First-principles data

Calculations on O-vacancy defect near the interface of an amorphous HfO2 film on amorphous InGaZn4O7 (4.3 Å deep in the a-HfO2 layer measured from interface 1, bonded to 3 Hf) with HISS (remark: one site in one model; shallow levels aren't counted; a lower structure may be missing) yield a stable charge across the gap of amorphous InGaZn4O7 of 2 e.